matlockite (lead chlorofluoride) by r2SCAN meta-GGA → crystallographic density Dx 7.09 g/cm^3, decomposition energy (negative if stable) -42 meV per atom, atomisation energy per atom 3.70 eV atom⁻¹; vs observed: density 7.12 g/cm³ (matlockite, measured specific gravity)
CuNCl (space group C2/m) by r2SCAN+D3 → area-normalized exfoliation energy 19.4 meV/Å^2
TlMn2OF5 (space group I222) by r2SCAN+U → enthalpy of formation -2.40 eV atom⁻¹
Ce2Mg3Al7C8 (space group P3m1) by r2SCAN meta-GGA → magnetic moment per atom 0.05 μB/atom